[PBEsol] Nb4N2SnS (P-6m2) (remark: without LO-TO splitting): highest phonon wavenumber at q = 0 (without LO–TO splitting) = 529 cm-1
[LDA] Ag3Si (Cmmm): volume = 15.7 Å³/atom
[PET-OMat-S (machine-learned potential)] SrMoF6 (P312), +1.6% biaxial strain in the (11-20) plane, other dimensions held: minimum optical phonon frequency ω_min at the Γ point (imaginary modes negative) = 55.23 cm-1
[r2SCAN] Zn3AsBr3 (Pm): formation energy from the elements = -0.83 eV/atom
[PBEsol] Al3Ir3TiHf2Mg3 (Imm2), biaxial ε∥ = -0.75%, (001) plane (remark: doubtful): static εr = 36.4
[r2SCAN] Mg3Cu2In (P4/mmm), -1.5% biaxial strain in the (001) plane: electronic DOS in a window of about ±0.2 eV centered on the Fermi energy = 0.274 states/eV per atom
[PBEsol] Al2CuAgO4 (P-6m2), +1% biaxial (0001) strain at constant perpendicular cell length: total energy per atom referenced to zero strain = 1.893 meV/atom, mean in-plane stress σ∥ (positive = tensile) = 3.687 GPa
[r2SCAN] Ag2ZnSiS4 (I-4), -0.8% uniaxial strain along [110] (remark: without LO-TO splitting): highest phonon wavenumber at q = 0 (without LO–TO splitting) = 497 cm-1
[MACE-MPA-0 (machine-learned potential)] Ta2Au3 (P4/nmm) (remark: without LO-TO splitting): highest phonon wavenumber at q = 0 (without LO–TO splitting) = 142 cm-1
[PBEsol] In2BP3 (I-4m2), -1.5% uniaxial deformation along [001]: total energy per atom referenced to zero strain = 1.524 meV/atom, σ (uniaxial, tension positive) = -1.560 GPa
[HSE06] Al5InAsSb5 (P3m1), biaxial ε∥ = +1.5%, (11-20) plane: minimum optical phonon frequency ω_min at the Γ point (imaginary modes negative) = 33.01 cm-1
[PBEsol] Cu2W2NbTa3 (Pmm2): volume = 15.7 Å³/atom